{"compound": "Fe₁₂BaCs₂O₂₀", "space_group": "Fm-3", "method": "r2SCAN+U", "total magnetic moment per atom [Bohr magnetons per atom]": 0.0}
{"compound": "Zr3O7", "space_group": "Pc", "method": "r2SCAN+rVV10", "formation energy per atom [eV per atom]": -3.4}
{"compound": "RuGe₂ (20-1) surface", "space_group": "C2/m", "method": "r2SCAN meta-GGA", "vacuum work function [eV]": 4.9}
{"compound": "CuSn3As5", "space_group": "C2/c", "method": "r2SCAN+rVV10", "volume per atom [Å^3/atom]": 27}